Computed values

| compound | symmetry | system | functional | remark | mean electron mass [electron masses] |
|---|---|---|---|---|---|
| BiSbTe₃ | R3m | sheet, layer number N = 1 | PBE+D3(BJ) | - | 0.10 |
| In₅GaAs₂P₄ | P1 | - | PBEsol | - | 0.04 |
| In₂SiGeO₇ | Cm | - | PBEsol | - | 0.30 |
| HfZrN₂I₂ | R3m | - | r²SCAN+rVV10 | - | 0.86 |
| InGa₂AlP₄ | Amm2 | - | LDA | - | 0.19 |
| Al₃In₃Ga₂P₆As₂ | P1 | - | r2SCAN | - | 0.20 |
| ordered Sb₂Se₁.₅Te₁.₅ | C2/m | sheet, layer number N = 1 | PBE+D3 | - | 0.11 |
| AuBr | P4₂/ncm | sheet, 2-layer stack | SCAN | - | 0.82 |
| Al2B2PN3 | P3m1 | - | PBE | - | 0.61 |
| WMoSeTe₃ | Pm | - | r²SCAN+rVV10 | doubtful | 0.52 |
| gamma-InSe | R3m | sheet, 1 layer | optB88-vdW | - | 0.18 |
| BN | P6̄m2 | sheet, 4-layer stack | PBE | doubtful | 0.52 |